crystal	symmetry	case	functional	remark	¹⁷⁷Hf isotropic hyperfine parameter a_iso [MHz]	¹⁷⁷Hf anisotropic hyperfine parameter b (A∥ = a + 2b) [MHz]
monoclinic HfO2	P21/c	S on O's site next to S on O's site, charge -1, spin 1/2, on the O site with 3 Hf at a mean 2.08 Å and the O site with 3 Hf at a mean 2.08 Å, about C1 symmetry, nucleus: Hf with 7 O at 2.07 to 2.29 Å, 3.09 Å from the atom with the most spin	r2SCAN on HSE06 geometries	hardly checked against measurements for such a metal; the orbital term is left out, and may be large; the isotropic part lacks core polarization	-19.0	4.98
hafnium zirconate	Pc, monoclinic	Sc incorporated on the Hf sublattice, polar orthorhombic phase, Hf and Zr in alternate (001) planes, charge +1, spin 1, about C1 symmetry, nucleus: Hf with 7 O at 2.02 to 2.25 Å, 2.25 Å from the atom with the most spin	HSE	a lower, rearranged state exists; the isotropic part lacks core polarization	-7.66	0.36